Calculated properties

Crystal	Symmetry	Case	Functional	Average volume per atom [A^3/atom]
GaBPAs	#160	ε_biax = +2.4% in the (0001) plane	r2SCAN meta-GGA	17.6
Hf₃TiN₂ (hafnium titanium nitride)	#38	ε_biax = -0.5% in the (001) plane	DFT (PBEsol)	14.2
Mg3Hg5S8	R3m	-	HSE06 hybrid DFT	24.7
Mo2IrCo5	Amm2	-	mBEEF	11.8
La₄SnPTe₂	#10	-	SevenNet-0 (machine-learned potential)	33.3
Mn₅Ni intermetallic	#189	-	r2SCAN+rVV10	10.3
Ni₂Co₄Al₃ intermetallic	#164	-	HSE06 hybrid DFT	12.0
Hf₃GeO	#63	-	PET-OMAD-S (machine-learned potential)	15.7